First-principles data

r2SCAN gives Gd2CCl (space group R-3m) a mean Bader charge (Gd) of 1.54 e, a mean Bader charge (C) of -2.20 e and a mean Bader charge (Cl) of -0.89 e. r2SCAN predicts that Sr3AgF7 (space group Cmcm) has a mean Bader charge (Ag) of 0.74 e, a mean Bader charge (Sr) of 1.72 e and a mean Bader charge (F) of -0.84 e. r2SCAN predicts that CaNi4As2 (space group R-3m) has a mean Bader charge (Ca) of 1.40 e, a mean Bader charge (Ni) of 0.00 e and a mean Bader charge (As) of -0.70 e. r2SCAN predicts that Y2Au3Ga (space group Pmm2) has a mean Bader charge (Y) of 1.81 e, a mean Bader charge (Au) of -1.15 e and a mean Bader charge (Ga) of -0.16 e. r2SCAN gives In3S4 (space group Fd-3m) a mean Bader charge (In) of 1.30 e and a mean Bader charge (S) of -0.98 e. r2SCAN predicts that AgAuZn (space group P-6m2) has a mean Bader charge (Ag) of 0.08 e, a mean Bader charge (Au) of -0.51 e and a mean Bader charge (Zn) of 0.43 e. r2SCAN gives Li3TcO4 (space group Pmmn) a mean Bader charge (Li) of 0.90 e, a mean Bader charge (Tc) of 2.24 e and a mean Bader charge (O) of -1.23 e. r2SCAN gives Ba5AgSi2 (space group I4/mcm) a mean Bader charge (Ba) of 0.99 e, a mean Bader charge (Ag) of -1.62 e and a mean Bader charge (Si) of -1.62 e.